Simulation summary

formula, space group, theory, remark, magnetization M [μ_B/atom]
monoclinic PoOI₂, P2₁/m, r2SCAN+rVV10, -, 0.00
cristobalite-type PON, I2₁2₁2₁, GGA-PBEsol, -, 0.00
monoclinic NbOI₂, C2, r2SCAN+rVV10, -, 0.00
Ho2NiPd2Sb2, P-4m2, GGA-PBEsol, 4f moments left out, 0.00